ZrV2Mo3 [P2/m]
functional: PBEsol
volume: 15.3 Å³/atom

Mg4SnC2Sb [P-6m2]
functional: LDA
density of states within about 0.2 eV of the Fermi level: 0.687 states/eV per atom

Cs4K2Rb2SeS3 [Fmm2]
functional: PBEsol
volume: 40.5 Å³/atom

BeZn3Se4 [R3m]
functional: HSE06
calculated smallest direct gap: 2.758 eV